First-principles data

We ran r2SCAN meta-GGA on Sn4Pb2SeTe5 in P3m1 (remark: doubtful) and found that its electron effective mass is 0.13 mₑ.